Calculated properties

rhombohedral aluminum carbide, point defect H_{i}, in the growth environment that most promotes this defect
functional: r2SCAN with HSE06 band edges
formation energy with Fermi level in mid gap: 1.35 eV